Simulation summary

At the DFT-r2SCAN level, an In atom (bonded to 5 O; 3.49 Å from the defect) at interstitial H (charge -1; as a hydroxyl; nearest metals Zn at 2.5 Å, Zn at 2.6 Å, Zn at 2.6 Å, In at 2.7 Å and In at 2.8 Å) in amorphous In-Zn oxide (In:Zn = 2:1) (remark: such values missed their lab check, which had only other elements; a learned potential made the glass; it may ionize in a larger cell; metals trap two of the electrons, and in HSE06 such forms are almost never as stable as charge +1) shows a quadrupole coupling constant C_Q of ¹¹⁵In of -198 MHz and a η_Q of 0.65.

At the DFT (LDA) level, a bilayer of GaSe-type Ga2SSe (Se-Ga-Ga-S from the bottom) on GaSe in AbbA CbbC stacking (stacking listed bottom to top, anions in uppercase, layers strained to a common in-plane lattice constant) (remark: not checked against measurements) shows a ΔE relative to AbbA BaaB stacking of 3.75 meV per unit cell, a perpendicular distance between facing atomic planes of neighbouring layers of 3.108 Å, an out-of-plane potential difference (top minus bottom, in vacuum) of -222.2 mV, an interlayer shear frequency ω_S in the rigid-layer model of 14.1 1/cm and an out-of-plane rigid-layer mode frequency of 24.3 1/cm.

At the DFT-PBEsol level, an ordered alloy with hafnium at a site fraction x = 1/16 on the copper sublattice of Cu (Fm-3m, No. 225) (Cu15Hf, no net charge, symmetry Im-3m, stretched along [110], other stresses zero) shows a true stress at 1% elongation of 1.22 GPa, a true stress at 2.5% elongation of 2.58 GPa, a true stress at 3.8% elongation of 3.42 GPa, a true stress at 4.4% elongation of 3.70 GPa, a true stress at 5% elongation of 3.92 GPa and a true stress at 6.2% elongation of 4.04 GPa.

According to DFT-r2SCAN, Ir diffusing by the vacancy mechanism in CoSi2 (Fm-3m, No. 225) (substitutional on the Co site, paired with V_Co) has a QTAIM charge of Ir in the ground-state configuration of -2.56 e, a μ(Ir) in the lowest-energy state of 0 Bohr magnetons, a defect-induced volume change upon relaxation, lowest-energy state of 4.1 Å³ and a nearest iridium-silicon separation in the lowest-energy state of 2.39 Å.

At the DFT-HSE06 level, B_C-Mg_Si in 4H-SiC (P6_3mc, No. 186) (carbon and silicon sites both quasi-cubic, net magnetic moments of 2 and 1 μB for charge states +1 and 0 respectively, charge state 0 in a metastable configuration) (remark: one charge is never the lowest (negative U)) shows a transition level ε(+1/0) measured from the VBM of 2.34 eV and a transition level ε(+1/0) measured down from the CBM of 0.80 eV.

According to PBEsol ΔSCF on r2SCAN+rVV10 geometries, a surface In atom (bonded to 5 O, and to Cl of the adsorbate; 0.9 Å below the adsorbate-free surface's top heavy atom; one of 2 alike) beside reacted Cl2 (split into Cl (on O) and Cl (on In)) on bare (111) surface of cubic bixbyite In2O3 (at a coverage of 0.56/nm²) (remark: its lab check passed, but had no case like this; other products may be lower) has an In 3d5/2 core-level shift with respect to the substrate line of 0.21 eV.

According to rev-vdW-DF2, the reaction AlI* → Al* + I* on Al/Rh-terminated RhAl(110) precovered with 8.9 O per nm² (1.01 nm² of surface per periodic cell) (remark: this method missed its lab check on clean surfaces' barriers; the surface itself rearranges; may include a further rebuilding of the surface) has a transition-state energy relative to the adsorbed reactant of 0.82 eV, a reverse activation energy relative to the separately adsorbed products of 0.83 eV and an E_TS(covered) − E_TS(clean), both relative to the gas phase of -0.60 eV.

At the r2SCAN+rVV10 level, Cl/GaN(10-10) with 12.2 Cl atoms nm⁻² adsorbed on the originally clean surface (simulation cell with a 0.99 nm² cross-section parallel to the surface) (remark: a rebuilt layer, which a real surface needn't reach) shows a mean QTAIM (Bader) atomic charge of added Cl bonded to 2 Ga of -0.56 e and a r(Cl-Ga), average bond length for added Cl atoms bonded to 2 Ga of 2.296 Å.

At the PBEsol on HSE06 geometries level, Ga_Zr-N_O in monoclinic ZrO2 (P2_1/c, No. 14) (charge +3, spin 1/2, on the O site with 3 Zr at a mean 2.09 Å, about C1 symmetry, nucleus: Zr with 7 O at 2.03 to 2.43 Å, 3.44 Å from the atom with the most spin) shows a ⁹¹Zr quadrupole coupling constant C_Q of -43.3 MHz and a net spin within the atom's Voronoi cell of 0.006 electrons.

At the r2SCAN with a full core hole level, an O atom (neighbours Ga at 1.87 Å (which has 5 O), Ga at 1.90 Å (4 O), Ga at 1.93 Å (5 O)) in amorphous Ga2O3 (defect-free, quenched sample 8, 1 eV broadening, energy scale calibrated to ZnO's measured peak) (remark: such values missed their lab check; a learned potential made the glass) shows an oxygen K-edge photoabsorption onset (defined by σ reaching 0.25 Mb) of 532.74 eV, an intensity-weighted mean energy of the O K-edge absorption (528–548 eV) of 538.95 eV, a X-ray absorption peak energy E_p (O K edge, 1st of 5 peaks) of 534.6 eV, a position of the 2nd of 5 oxygen K-edge absorption peaks of 538.7 eV, an energy of the 3rd of 5 absorption maxima at the oxygen K edge of 540.8 eV and an E_peak (O K-edge XAS, peak 4 of 5) of 542.7 eV.

At the rev-vdW-DF2//r2SCAN+rVV10 level, the reaction Zn(CH3)2(g) → ZnCH3* + CH3* (dissociative adsorption; ZnCH3 goes to the P atom and CH3 to the Ga atom) at two bonded surface atoms (bare Ga and bare P) on adsorbate-free GaP(110) (calculated in a cell of 1.25 square nanometers) (remark: not checked against measurements) shows a ΔE_rxn relative to the separated reactants, best site found of -1.33 eV.

According to optB88-vdW on rev-vdW-DF2 geometries, an ordered monolayer of the silanetriol C12H28O3Si (O-H* + R-Si(OH)3 → O-Si(OH)2R* + H2O, R = dodecyl) on α-quartz SiO2(10-10) with 7.6 vicinal silanols per nm² (3.82 molecules per nm², 1 per cell) (remark: not checked against measurements; the silanes aren't cross-linked) has a SAM formation energy per molecule vs the unfunctionalized surface and gas-phase precursor (negative if exothermic) of -2.08 eV.

According to ωB97X-D3(BJ), the reactant complex of the gas-phase protolysis Al(NH2)F2 + NH3 → Al(NH2)2F + HF (singlet) has a S − S(separated reactants) at 298 K and 1 bar of -130.4 J/(mol K) and a sum of Hirshfeld charges on the atoms of the first reactant of -0.34 e.

According to DFT-HSE06, Mg on Al's site next to a vacancy of Al in wurtzite AlN (P63mc) (charge -1, spin 3/2, about Cs symmetry, nucleus: Al with 4 N at 1.86 to 1.89 Å, 5.01 Å from the atom with the most spin, mean of 2 alike) has a quadrupole coupling constant C_Q(²⁷Al) of -2.79 MHz, a quadrupolar asymmetry parameter η_Q of 0.81, a net spin within the atom's Voronoi cell of -0.001 electrons, a N_s↑ − N_s↓ in the atom's PAW sphere of -0.003 electrons, a net p-electron spin within the atom's projector augmented-wave sphere of -0.005 electrons and a d-orbital spin population in the atom's PAW sphere of 0.004 electrons.

According to transition-state theory with Eckart tunneling on r2SCAN-D4//ωB97X-D3(BJ), the oxidative addition reaction NiCl2 + SiHCl3 → NiH(SiCl3)Cl2 in the gas phase (remark: the same calculation in ωB97M-V missed its lab check on rates; in ωB97M-V at 300 °C it's limited by the product's own Gibbs energy, so only an upper bound; a species has a lower, rearranged form; a species has a lower isomer; part of the path wasn't followed, so the barrier may be higher; needs a change of spin, so may be far slower; a far lower saddle may exist; may be far slower at low pressure; a species is a high-lying quintet, not what would really form) has a log10 of the high-pressure-limit rate constant (cm³ molecule⁻¹ s⁻¹) for the triplet pathway at 100 °C of -49.6, a log10 of the high-pressure-limit rate constant (cm³ molecule⁻¹ s⁻¹) for the triplet pathway at 200 °C of -41.6, a log10 of the high-pressure-limit rate constant (cm³ molecule⁻¹ s⁻¹) for the triplet pathway at 300 °C of -36.4 and a log10 of the high-pressure-limit rate constant (cm³ molecule⁻¹ s⁻¹) for the triplet pathway at 400 °C of -32.7.

At the PBEsol on rescaled r2SCAN geometries level, P_i in Ti2AlC (P6_3/mmc, No. 194) (in equilibrium with PH3 and H2 at 1 bar each, compound phases excluded) (remark: not checked against measurements; beyond the dilute limit, so only a formal value) shows a log10 of the phosphorus solubility (atoms per host atom) at 100 °C of 9.4, a log10 of the phosphorus solubility (atoms per host atom) at 400 °C of 5.5 and a log10 of the phosphorus solubility (atoms per host atom) at 800 °C of 3.8.

According to DFT-r2SCAN, an H atom (no metal; nearest O at 2.44 and 2.65 Å; H at 0.748 Å) at an O vacancy with two H 2.4 and 2.7 Å away (charge +1; as H2; the missing O was bonded to 1 In, 1 Ga and 1 Zn; the metals nearest to the vacant site are Ga at 2.0 Å, Zn at 2.0 Å, In at 2.9 Å, Ga at 3.1 Å and Ga at 3.2 Å) in amorphous multicomponent oxide with In, Ga and Zn cations in a mole ratio of 1:2:1 (remark: not checked against measurements; a learned potential made the glass; this form is never the stable one in HSE06) has a Fermi contact term of the ¹H hyperfine interaction of 42.7 MHz, a smallest-magnitude principal value of the ¹H hyperfine tensor of 40.1 MHz, a ¹H hyperfine interaction along the principal axis of second-strongest coupling of 41.8 MHz and a principal ¹H hyperfine coupling constant of greatest magnitude of 46.3 MHz.

At the RPBE on rescaled r2SCAN geometries level, a freestanding 1.11 nm (001) film of NiSi (Pnma, No. 62) (16-atomic-layer slab, both surfaces Si-terminated, unrelaxed spacing of 0.59 Å to the subsurface Ni layer, ordered F adlayer (5.9 atoms/nm²) on the top surface, T = 300 K, transport along [010]) (remark: not checked against measurements) shows a ballistic conductance normalised to width of 8.35 G₀/nm, a G_ballistic/A of 0.571 ×10¹⁵ S/m², a ballistic conductance per area normalized to the bulk value of 1.01, a σ/σ_bulk (same constant τ) of 0.840 and a ballistic conductance ratio G/G_clean (same crystallographic direction) of 1.06.

At the detailed balance with unit sticking on optB88-vdW//rev-vdW-DF2 level, the Ti(C6H6)2–TiSi2(131) adsorption system (Strukturbericht C54 substrate, Si/Ti termination, Miller indices in the a < b < c setting) (remark: the same calculation in rev-vdW-DF2 missed its lab check on binding energies) shows a log10 k_des (s⁻¹) at 200 °C of 1.6, a log10 k_des (s⁻¹) at 300 °C of 4.1 and a log10 k_des (s⁻¹) at 400 °C of 5.9.

According to DFT-r2SCAN, an O atom (neighbours Zn at 1.88 Å (which has 3 O), Ga at 1.94 Å (4 O), Zn at 2.04 Å (4 O), Zn at 2.22 Å (4 O); 2.75 Å from the defect) at an O vacancy (charge +2; the missing O was bonded to 4 Zn; nearest metals Zn at 2.1 Å, Zn at 2.6 Å, Zn at 2.8 Å, Zn at 2.9 Å and Ga at 3.5 Å) in amorphous multicomponent oxide with In, Ga and Zn cations in a mole ratio of 1:3:6 (remark: such values missed their lab check; a learned potential made the glass) has a ¹⁷O NMR quadrupolar coupling parameter C_Q of 1.81 MHz and a η_Q of 0.81.

At the r2SCAN ΔSCF on r2SCAN+rVV10 geometries level, an N atom (in C10H31N5Ta, which has no bond to the surface; bonded to 2 C and Ta; one of 4 alike) of reacted Ta(NMe2)5 (turned into C10H31N5Ta (with H from the slab, with no bond to the surface)) on β-Si3N4 (0001) facet functionalized with OH at 6.0/nm² and NH at 6.0/nm² (at a coverage of 0.67/nm²) (remark: its lab check passed, but had no case like this; the surface is metastable, as it has a lower form; other products may be lower) shows an E_B(N 1s) (adsorbate-free surface E_vac = 0, calibrated to one experimental line) of 404.49 eV, a N 1s core-level shift with respect to the substrate line of 1.67 eV, a N 1s XPS shift due to initial-state effects, measured from the substrate's own peak of 1.43 eV and a core-hole screening contribution to the N 1s BE shift relative to the substrate signal of 0.24 eV.

At the DFT-r2SCAN level, Ir interstitial in a-Zn2SiO4 (defect charge +1, energetically preferred site of each cell, arithmetic mean over cells) (remark: a learned potential made the glass) shows a Q_B(Ir) of 0.52 e and a net spin moment of 0.0 Bohr magnetons.

At the r2SCAN+rVV10 with HSE06 band edges + a hydrogenic model with r2SCAN's band mass level, Be_Sb in tellurantimony (Sb2Te3) (under the most favourable growth conditions for the dopant, Δμ_Be = -0.92 eV and Δμ_Sb = -0.33 eV relative to the elemental phases) (remark: an unsure finite-size correction; not checked against measurements) shows an E_f(q = 0, E_F = E_VBM) of 0.76 eV.

According to transition-state theory on ωB97M-V//PBE0-D3(BJ), the gas-phase reaction Zr(OtBu)4 + H2S → Zr(OtBu)3(SH) + tBuOH (remark: not checked against measurements; the saddle lies below the separated products; the barrier from the reactants' complex may be much higher) has a log10(k_obs/s⁻¹) under pseudo-first-order conditions, 100 Pa co-reactant, 200 °C of -0.8, a log10(k_obs/s⁻¹) under pseudo-first-order conditions, 100 Pa co-reactant, 300 °C of -0.6 and a log10(k_obs/s⁻¹) under pseudo-first-order conditions, 100 Pa co-reactant, 400 °C of -0.4.